Simulation summary

Task: estimate the r²SCAN result for Ag2SnSe3 (Fdd2) (remark: doubtful: it includes the strain energy of another functional's geometry).
Answer: E_form -0.28 eV/atom

Task: estimate the rev-vdW-DF2 result for TaS3 (P21/m).
Answer: E_form -0.99 eV/atom

Q: What does HSE06 give for TaTi3Cu6Ga2 (Cm) (remark: doubtful)?
A: The E_form is -0.06 eV/atom.

Q: What does LDA give for Rb2TeSeS4 (P1)?
A: The E_form is -0.67 eV/atom.

Task: estimate the PBEsol result for RbLiBr2 (Immm).
Answer: E_form -1.76 eV/atom

Task: estimate the optB88-vdW result for a 2D form of RhPoBr (C2/m) (1 layer).
Answer: E_form -0.33 eV/atom

Q: What does MACE-MPA-0 (machine-learned potential) give for Ga4AlBN4Sb2 (Cm)?
A: The E_form is -0.10 eV/atom.

Task: estimate the PBEsol result for SrMgAl3Si (P3m1).
Answer: E_form -0.18 eV/atom